compound & space group & theory & result \\
\hline
Pd3Au8 & C2/m & DFT-r2SCAN & mean atoms-in-molecules (AIM) basin volume for Pd 15.3 Å^3; mean atoms-in-molecules (AIM) basin volume for Au 17.3 Å^3 \\
La2Cu2In & Cmmm & DFT-r2SCAN & first-neighbor distance r(Cu–Cu) 2.59 angstrom; closest Cu–In contact distance 2.95 angstrom; closest La–Cu contact distance 3.05 angstrom \\